Computed values

## Rb3AlF7 in P4/mbm, #127
r2SCAN results
magnetic moment: 0.09 Bohr magnetons per atom

## RbCdAuS2 in P2/c
r²SCAN+rVV10 results
ΔE_hull: 3 meV per atom
cohesive energy (E_coh): 3.26 eV/atom
ρ: 5.72 g/cm^3
spin-orbit-corrected formation energy per atom: -0.825 eV/atom